Computed values

At the learned potential, on a structure that it relaxed and DFT didn't level, the (110) surface of Ta5Mo4Fe (space group P4/mmm) (slab: large) shows a H adsorption energy from a machine-learned potential (geometry optimized with that potential, not DFT) of -0.93 eV, an OH adsorption energy E_ads by machine-learned force field (MLFF-optimised geometry, not re-optimised with DFT) of -1.743 eV and a machine-learning force field (MLFF) ΔE_ads(H) − ΔE_ads(OH) after MLFF relaxation with no DFT refinement of 0.81 eV. According to learned potential, on a structure that it relaxed and DFT didn't, the (131) surface of MnNi5 (space group Cmmm) (slab: large) has a H adsorption energy from a machine-learned potential (geometry optimized with that potential, not DFT) of -0.61 eV, a N adsorption energy from a machine-learned potential (geometry optimized with that potential, not DFT) of -0.07 eV and a ΔE_H* − ΔE_N* (ML potential, geometry relaxed by the same potential and not by DFT) of -0.544 eV.